Computed values

## Fe3Rh3Pt2 [Pmmm]
r2SCAN results
volume: 13.7 Å³/atom

## La4Ir3 [C2/m]
r2SCAN results
unscreened plasma energy of free electrons: 3.27 eV
least unscreened plasma energy over polarisations: 3.20 eV
lowest plasmon: 11.26 eV
sunlight absorbed by an opaque piece: 51 %
daylight through a 10 nm film: 30 %
width of hyperbolic range: 0.00 eV

## Cu3(TeO3)2Cl2 [C2/m]
r2SCAN+rVV10 results
formation energy: -0.94 eV/atom

## K2LiInBr6 [P2_1/c]
r2SCAN+rVV10 results
energy above hull: 0.0 meV/atom
cohesive energy: 3.06 eV/atom
density: 3.88 g/cm³

## tetragonal tungsten bronze K2CeNb5O15
HSE06 results
computed band gap: 1.97 eV

## Ta2WFe [Fm-3m]
r2SCAN results
nearest neighbours (Ta–Fe): 2.73 Å
nearest neighbours (Ta–W): 2.73 Å

## YTiAs2 [R-3m]
r2SCAN results
field gradient Vzz (Y): 0.95 ×10²¹ V/m²
field gradient's asymmetry (Y): 0.00
field gradient Vzz (Ti): -1.13 ×10²¹ V/m²
field gradient's asymmetry (Ti): 0.00
quadrupole coupling size (Ti): 6.73 MHz
highest NQR line (Ti): 1.44 MHz

## SrRuSb2 [P4/nmm]
r2SCAN+rVV10 results
permittivity at 633 nm (ε1): -5.7
permittivity at 633 nm (ε2): 12

## Ag4Zn [C2/m]
r2SCAN results
unscreened plasma energy of free electrons: 8.51 eV
least unscreened plasma energy over polarisations: 8.28 eV
plasmonic quality −ε1/ε2 at 633 nm: 5.8
sunlight absorbed by an opaque piece: 11 %
daylight through a 10 nm film: 50 %
width of hyperbolic range: 0.00 eV

## Cs2HgH2Br6 [C2/m]
r2SCAN+rVV10 shifted to the HSE06 gap results
refractive index at 589 nm (at 53° from a): 1.79
refractive index at 589 nm (along b): 1.96
refractive index at 589 nm (at 15° from c): 1.97

## orthorhombic perovskite ScVO3
r2SCAN+U results
mean Bader charge (Sc): 2.09 e
mean Bader charge (V): 1.94 e
mean Bader charge (O): -1.34 e

## V2PtSi2 [P4/mbm]
r2SCAN results
mean Bader charge (V): 1.08 e
mean Bader charge (Pt): -1.95 e
mean Bader charge (Si): -0.10 e

## RbDyW2O8 [P-3m1]
r2SCAN results
volume: 19.9 Å³/atom

## Na2CaPuBr8 [P2/m]
r2SCAN+U results
energy above hull: 37 meV/atom
density: 4.02 g/cm³

## SmF3 [Pnma]
r2SCAN shifted to the HSE06 gap results
refractive index at 589 nm (along a): 1.61
refractive index at 589 nm (along b): 1.60
refractive index at 589 nm (along c): 1.58
experiment: SmF3 (phase not stated): refractive index 1.595 (at 589 nm, only one index listed), refractive index 1.595 (at 589 nm)

## HoWO4Br [P-1]
r2SCAN results
volume: 17.7 Å³/atom